According to r²SCAN, MoFeSi [Ama2] has a magnetic moment of 0.00 μB per atom.

At the r²SCAN level, LaPtCu₄ [F-43m] shows a magnetic moment of 0.00 μB per atom.

According to AFQMC on cohesion (with the RPA's size correction), BaMgAsF [R-3m] has a cohesive energy by AFQMC of 4.03 eV per atom and a share of the cohesive energy that comes from correlation of 32 %.

At the PBEsol level, Ba₂Fe₃CdAs₄ [P4/nmm] shows a magnetic moment of 0.00 μB per atom.

According to r²SCAN, sodium tetratungstate (Na₂W₄O₁₃) [P-1] has a density of 6.08 g/cm³, an energy above competing phases of 46 meV/atom and a cohesive energy of 6.01 eV/atom.

According to r2SCAN+rVV10, Ag₅TiS₄ [P-1] (remark: the magnetic order is undecided) has a largest atomic moment of 0.48 μB, a magnetisation of 0.04 T, a size of the spin polarisation at Fermi level of 57 % and a lead of parallel spins over the best other order of 2 meV per magnetic atom.

At the r2SCAN+U level, orthorhombic La2CoO4 [Cmce] shows a shear modulus of 62 GPa and a Young's modulus of 162 GPa.

At the a learned potential, on a structure that the potential relaxed and DFT didn't level, Mg7NiMn6O14 [R-3] shows a volume by a learned potential, on a structure that it relaxed and DFT didn't of 9.88 Å³ per atom, a formation energy by a learned potential, on a structure that it relaxed and DFT didn't of -2.507 eV per atom and an energy above rivals by a learned potential, on a structure that it relaxed and DFT didn't of 20 meV per atom.

At the r²SCAN level, the (010) surface of Na₂NiCoO₄ [C2/c] shows a surface energy of 0.79 J/m².

At the r²SCAN level, SrCr₃Ga₅ [P3m1] shows a formation energy of -0.27 eV per atom.

According to r2SCAN+rVV10, rock salt chromium arsenide has a formation energy of -0.29 eV per atom.

According to PBEsol, LaPaB₈ [P4₂/mnm] has a bulk modulus of 202 GPa.

At the r²SCAN level, thorium monocarbide (ThC) [P-3m1] shows a magnetic moment of 0.00 μB per atom.

At the r2SCAN+U level, SrCoO2F [Pna21] shows a volume of 12.3 Å³ per atom.

According to r²SCAN, Sc₂GaB₂ [Pmmm] (remark: the magnetic order is undecided) has a largest atomic moment of 0.14 μB, a magnetisation of 0.00 T, a size of the spin polarisation at Fermi level of 1 % and a lead of parallel spins over the best other order of 1 meV per magnetic atom.

At the r²SCAN level, Tl₂WO₆ [Pbca] shows a formation energy of -1.44 eV per atom.